Computed values

Formula	System	Functional	Remark	log₁₀ of the Arrhenius prefactor for the surface reaction starting from the adsorbed state, in s⁻¹, at 250 °C	log10 of the forward rate constant from the adsorbed state (s⁻¹) at 250 °C
amorphous SiO2 film surface with an areal OH density of 4.1/nm²	reaction [C6H4N3]* + HfCp(NMe2)3 → NMe2* + [C6H4N3]Hf(C5H5)(NMe2)2 (HfCp(NMe2)3 = (cyclopentadienyl)tris(dimethylamido)hafnium) at a full inhibitor layer of benzotriazole (bound by benzotriazole + OH* → C6H4N3* + H2O; 2.1 per nm²), less one molecule per cell,, 1.45 nm² cell, gas at 10 Pa	transition-state theory on r2SCAN+rVV10	not checked against measurements; an unconfirmed saddle; one patch of a glass that a learned potential made; the reference layer relaxed to a lower form; the slab has a lower form; with estimated vibrations	10.2	2.6
clean Mo(110)	reaction Mo(NMe2)4 → Mo(NMe2)3* + NMe2* (Mo(NMe2)4 = tetrakis(dimethylamido)molybdenum) at a full inhibitor layer of aniline (bound by aniline → C6H6N* + ½ H2; 2.6 per nm²), 1.54 nm² cell, gas at 10 Pa	transition-state theory on r2SCAN+rVV10	not checked against measurements; a structure isn't fully relaxed; from a constrained structure, not a true saddle; with estimated vibrations	9.4	-31.7
amorphous Si3N4 with 4.3 NH2 and 4.3 NH per nm²	reaction [C2H3O2]* + Hf(MeCp)2Me(OMe) → Me* + [C2H3O2]Hf(MeCp)2(OMe) (Hf(MeCp)2Me(OMe) = methoxo(methyl)bis(methylcyclopentadienyl)hafnium) at a full inhibitor layer of acetic acid (bound by AcOH + NH2* → C2H3O2* + NH3; 4.3 per nm²), 1.16 nm² cell, gas at 10 Pa	transition-state theory on r2SCAN+rVV10	not checked against measurements; an unconfirmed saddle; its edge-sharing tetrahedra may be unusually reactive; one patch of a glass that a learned potential made; the slab has a lower form; with estimated vibrations	9.8	-17.5
bare Cu(111)	reaction CoCp2 → Co(C5H5)* + C5H5* (CoCp2 = bis(cyclopentadienyl)cobalt) at a full inhibitor layer of butanethiol (bound by BuSH → C4H9S* + ½ H2; 6.1 per nm²), less one molecule per cell,, 1.48 nm² cell, gas at 10 Pa	transition-state theory on r2SCAN+rVV10	not checked against measurements; a surface atom is drawn up, over an unknown barrier; from a constrained structure, not a true saddle; with estimated vibrations	12.7	-23.6
bare W(110)	reaction [C5H7O2]* + Hf(OtBu)4 → OtBu* + [C5H7O2]Hf(OtBu)3* (Hf(OtBu)4 = tetrakis(tert-butoxo)hafnium) at a full inhibitor layer of acetylacetone (enol) (bound by Hacac → C5H7O2* + ½ H2; 2.7 per nm²), 1.48 nm² cell, gas at 10 Pa	transition-state theory on r2SCAN+rVV10	not checked against measurements; from a constrained structure, not a true saddle; with estimated vibrations	9.7	-41.7
clean Ru(0001)	reaction RuCpEt(CO)2 → Ru(C5H5)Et(CO)* + CO* (RuCpEt(CO)2 = dicarbonyl(cyclopentadienyl)(ethyl)ruthenium) at a full inhibitor layer of aniline (bound by aniline → C6H6N* + ½ H2; 1.9 per nm²), less one molecule per cell,, 1.57 nm² cell, gas at 10 Pa	transition-state theory on r2SCAN+rVV10	not checked against measurements; with estimated vibrations	13.1	11.0
amorphous HfO2 with 6.7 OH per nm²	reaction O-[C4H12NSi]* + Hf(NEtMe)4 → O-Hf(NEtMe)3* + [C4H12NSi]NEtMe (Hf(NEtMe)4 = tetrakis(ethylmethylamido)hafnium) at a full inhibitor layer of bis(dimethylamino)dimethylsilane (bound by SiMe2(NMe2)2 + H* → SiC4H12N* + C2H7N; 1.7 per nm²), 1.19 nm² cell, gas at 10 Pa	transition-state theory on r2SCAN+rVV10	not checked against measurements; a higher saddle may lie on the way; from a constrained structure, not a true saddle; one patch of a glass that a learned potential made; other bonds change too; the true top may be higher; with estimated vibrations	11.0	-7.0
clean TiN(100)	reaction [CH3O]* + HfCl4 → Cl* + [CH3O]HfCl3 at a full inhibitor layer of trimethoxy(propyl)silane (bound by Si(nPr)(OMe)3 → SiC5H13O2* + CH3O*; 1.7 per nm²), 1.78 nm² cell, gas at 10 Pa	transition-state theory on r2SCAN+rVV10	not checked against measurements; from a constrained structure, not a true saddle; its electronic state is in doubt; the top may be a constrained point on the way into the layer; with estimated vibrations	11.6	10.7
amorphous Al2O3 film surface with an areal OH density of 7.2/nm²	reaction O-H* + Hf(NMe2)4 → O-Hf(NMe2)3* + HNMe2 (Hf(NMe2)4 = tetrakis(dimethylamido)hafnium) at a full inhibitor layer of ethanol (bound by EtOH + OH* → C2H5O* + H2O; 5.4 per nm²), 1.11 nm² cell, gas at 10 Pa	transition-state theory on r2SCAN+rVV10	not checked against measurements; a surface atom is drawn up, over an unknown barrier; from a constrained structure, not a true saddle; one patch of a glass that a learned potential made; the slab has a lower form; the top may be a constrained point on the way into the layer; with estimated vibrations	9.9	-3.5